Computed values

## ordered Mg₀.₅Hg₀.₅Se [R3m, no. 160], (011̄8) facet, MgHgSe₂ termination above MgHgSe₂, from the bulk band edges
r2SCAN+rVV10 results
ionisation energy: 5.86 eV

## Ba2SrSb2 [P21/c], (100) surface, ending in Sr over Sb, from the bulk band edges
HSE06 hybrid DFT results
ionisation energy: 3.77 eV

## Ca₂AlTaO₆ [P2₁/c, no. 14], (010) facet, a half-occupied layer of O termination above a half-occupied layer of O, Ca, O, AlTa, O, Ca and 2 O, from the bulk band edges
HSE06 hybrid DFT results
ionisation energy: 8.56 eV

## CaZnO2 [Pnma], (001) surface, ending in O over Zn, from the bulk band edges
HSE06 hybrid DFT results
ionisation energy: 7.83 eV

## As₂Se₂S [R3̄m, no. 166], (101̄4) facet, As termination above Se, from the bulk band edges
HSE06 hybrid DFT results
ionisation energy: 5.18 eV

## BaDyCuTe3 [Cmcm], (011) surface, ending in Cu over Te, from the bulk band edges
r2SCAN+rVV10 results
remark: 4f levels left out
ionisation energy: 5.01 eV

## Sr2Ta2O7 [Cmcm], (100) surface, ending in Sr2Ta2O7 over Sr2Ta2O7, from the bulk band edges
HSE06 hybrid DFT results
ionisation energy: 6.18 eV

## Y₂MgVO₆ [P2₁/c, no. 14], (111) facet, 3 O termination above O, from the bulk band edges
r2SCAN+U results
ionisation energy: 5.35 eV

## Ca4Hf4O11 [Pm], (010) surface, ending in Ca2O over 2 O, from the bulk band edges
HSE06 hybrid DFT results
ionisation energy: 3.16 eV

## Cu₉O₂(PO₄)₄(OH)₂ [P1̄, no. 2], (011̄) facet, O termination above Cu, from the bulk band edges
HSE06 hybrid DFT results
ionisation energy: 7.53 eV

## delafossite CuTaN₂ [R3̄m, no. 166], (011̄8) facet, N termination above CuTa, from the bulk band edges
r2SCAN meta-GGA results
ionisation energy: 5.07 eV

## SrPdF₄ [I4/mcm, no. 140], (101) facet, F termination above Sr, from the bulk band edges
HSE06 hybrid DFT results
ionisation energy: 6.13 eV